WAsS (space group R-3m) by vdW-DF-cx -> density 8.80 g/cm³, energy above competing phases 134 meV/atom